* CaHOI [P63mc], at 1.5 GPa: DFT (r2SCAN) a-axis length 4.006 Å, c-axis length 11.03 Å, theoretical density 3.987 g/cm³, average nearest-neighbour interatomic distance 1.809 Å, mean bond length between the Ca site and its 3 nearest neighbours 2.377 Å
* Co1 Cs2 Ni2 S4 [#69]: r2SCAN0 net magnetic moment μ 0.11 μ_B/atom